Simulation summary

Within r2SCAN with a full core hole, an O atom (neighbours Ga at 1.84 Å (which has 4 O), Zn at 1.99 Å (4 O), Zn at 2.05 Å (4 O), Zn at 2.10 Å (4 O)) in amorphous InGaZnO4 (cooled at 3 K/ps) (defect-free, quenched sample 3, 1 eV broadening, energy scale calibrated to ZnO's measured peak) (remark: such values missed their lab check; a learned potential made the glass) is found to have an oxygen K-edge XAS onset (0.25 Mb cross-section threshold) of 532.76 eV, an intensity-weighted mean energy of the O K-edge absorption (528–548 eV) of 538.54 eV, a X-ray absorption peak energy Ep (O K edge, 1st of 3 peaks) of 534.9 eV, a position of the 2nd of 3 oxygen K-edge absorption peaks of 536.9 eV and an oxygen K-edge NEXAFS peak position (3rd peak out of 3) of 542.7 eV.
Within transition-state theory on RPBE//r2SCAN+rVV10, the reaction SiCl2(g) + H* → SiHCl2* (insertion in a surface bond) at a surface Ge atom on hydrogen-covered germanium (001) 2×1 surface (2.56 nm² cell) (remark: not checked against measurements) is found to have a log10 of the number of barrier crossings per second per free site from the gas at 1 Torr, 300 °C of -4.8, a log10 of the number of barrier crossings per second per free site from the gas at 1 Torr, 400 °C of -3.9 and a log10 of the number of barrier crossings per second per free site from the gas at 1 Torr, 500 °C of -3.1.
Within HSE06, interstitial H (H_i) in zinc-blende ZnSe [#216] (in the lowest form on its migration path) (remark: not checked against measurements) is found to have a P_min (q = +1, EF at VBM), lowest principal value of the elastic dipole tensor Pij (P > 0 for expansion) of 5.3 eV, an elastic dipole tensor, middle principal component, q = +1, EF at VBM, positive if the defect expands the lattice of 5.3 eV and a largest elastic dipole eigenvalue at charge +1, Fermi energy at the valence-band maximum (positive if the lattice expands) of 8.0 eV.
A Cl atom (in ClMoO2; bonded to Mo) of the adsorbed product of the step O-H* + MoO2Cl2 → O-MoO2Cl* + HCl on TiN(111) with a mixed O/OH termination (O:OH = 2:1) filling all sites of the next N layer (coverage 1.08 per nm²) was studied in PBEsol ΔSCF on r2SCAN+rVV10 geometries (remark: not checked against measurements; an idealized termination; the product may have lower forms), where its BE(Cl 2p3/2) + Φ(adsorbate-free surface) − BE(Cl 2p3/2, Cl bonded to Mo in MoO2Cl2 gas) equals -3.93 eV.
an unsupported (101) nanosheet comprising 8 cationic layers of orthorhombic Pca21-Hf0.5Zr0.5O2 (polar axis c, Hf and Zr in alternate planes, in-plane lattice relaxed, with areas as cut, with 1 × (OH⁻ added on the positive face and H⁺ added on the negative face) per 37 Å² cell) was studied in one-shot HSE06 on r2SCAN+rVV10 orbitals and geometries (remark: this method missed its lab check; sensitive to the arrangement of H; the k-mesh can miss a band edge), where its bulk-referenced IP on the positive side of the polarization equals 6.96 eV and its depth of the bulk valence band maximum below the vacuum level of the negative polar face equals 7.01 eV.
the gas-phase reaction TaCl5(AsH3) → TaCl5 + AsH3 was studied in a collision-limit estimate on PBE0-D3(BJ) (remark: not checked against measurements), where its maximum possible log10 k∞ at 200 °C, k∞ in s⁻¹ equals 12.3.
polar orthorhombic (Pca21) Hf0.5Zr0.5O2 with Gd on 6.25% of the cation sites and F on 3.12% of the anion sites (stress-free, one quasi-random Hf15Zr15Gd2O62F2 cell) was studied in LDA (remark: not checked against measurements), where its Hill bulk modulus, BH equals 225 GPa and its G_VRH equals 109 GPa.
Within r2SCAN+rVV10, t-Hf0.5Zr0.5O2:Al (P42/nmc) with 6.25% Al on the cation sublattice and 1.56% charge-compensating V_O on the O sublattice (clamped to the polar phase's (001) plane at -1% biaxial strain, in its own lowest orientation, one quasi-random Hf15Zr15Al2O63 cell) (remark: not checked against measurements) is found to have a shortest cell edge in the pseudocubic setting of 4.969 Å, an intermediate axis length of the pseudocubic unit cell of 5.077 Å and a long-axis lattice parameter of the pseudocubic cell of 5.188 Å.
Within r2SCAN+rVV10, a surface Si atom (bonded to H and 2 Ge, and to F of the adsorbate; 0.1 Å above the adsorbate-free surface's top heavy atom) beside reacted XeF2 (split into Xe (with no bond to the surface), F (on Si) and F (on Ge)) on Si0.5Ge0.5(100)-(2×1) with the dangling bond of every dimer atom saturated by one H (coverage 0.82 per nm²) (remark: one random arrangement of the alloy; other products may be lower) is found to have a bonded Si–H distance of 1.49 Å, a smallest bond length d(Si–Ge) of 2.37 Å, a longest Si–Ge bond length of 2.38 Å and a Si–F bond length to the adsorbate of 1.61 Å.
Within RPBE on rescaled PBEsol geometries, a freestanding 0.69 nm thick membrane with (100) surface orientation, made of Co [#225] (4 atomic layers) (remark: a lower magnetic state may have been missed) is found to have a DOS at EF of 1.16 states/(eV atom).
the reaction Ru(acac)2(CO)2* → Ru(acac)(CO)2* + acac* on Ru(0001) precovered with 7.5 H per nm² (1.59 nm² cell, acac: acetylacetonate) was studied in harmonic transition-state theory on r2SCAN+rVV10//rev-vdW-DF2 (remark: the same calculation in rev-vdW-DF2 missed its lab check on clean surfaces' barriers; the saddle is mainly another motion than the bond's breaking; may be too fast, as any rise to the separated fragments isn't counted), where its log10(kf/s⁻¹) at 200 °C equals 5.2, its log10(kf/s⁻¹) at 300 °C equals 6.7 and its log10(kf/s⁻¹) at 400 °C equals 7.7.
Within r2SCAN+rVV10, the reaction Hf(NEtMe)4 → Hf(NEtMe)3* + NEtMe* (dissociative adsorption) on bare α-quartz SiO2(0001), closed by siloxane bridges (1.44 nm² cell) is found to have a qB(reacting Si, TS) of 3.27 e, a qB(reacting O, TS) of -1.54 e, a qB(reacting Hf, TS) of 2.44 e and a qB(reacting N, TS) of -1.53 e.